Simulation summary

the gas-phase reaction RhCl(PF3)2 → Rh(PF3)2 + Cl / PBE0-D3(BJ) / reactant Rh-Cl distance to the leaving group: 2.232 Å / total Wiberg-Mayer bond index to the leaving ligand: 0.53 / relaxed stretching force constant of the bond being broken: 220 N/m / total Bader charge of the departing ligand in the reactant complex: -0.53 e / electronic bond dissociation energy without fragment relaxation: 392 kJ mol⁻¹
gas-phase reaction RhCl(CO)2 → Rh(CO)2 + Cl / PBE0-D3(BJ) / reactant Rh-Cl distance to the leaving group: 2.231 Å / total Wiberg-Mayer bond index to the leaving ligand: 0.55 / relaxed stretching force constant of the bond being broken: 233 N/m / total Bader charge of the departing ligand in the reactant complex: -0.53 e / electronic bond dissociation energy without fragment relaxation: 402 kJ mol⁻¹
gas-phase reaction RhCl3 → RhCl2 + Cl / PBE0-D3(BJ) (remark: a ground state's spin is unsure) / reactant Rh-Cl distance to the leaving group: 2.152 Å / total Wiberg-Mayer bond index to the leaving ligand: 0.91 / relaxed stretching force constant of the bond being broken: 282 N/m / total Bader charge of the departing ligand in the reactant complex: -0.30 e / electronic bond dissociation energy without fragment relaxation: 272 kJ mol⁻¹